{"formula": "PbGe3Sn2S2Se4", "sg": "Amm2", "xc": "B1WC", "remark": "doubtful: it includes the strain energy of another functional's geometry", "excess enthalpy over a mechanical mixture of I4mm Pb2SnSSe2 and I4mm Ge2SnSSe2 [meV/atom]": 2.490}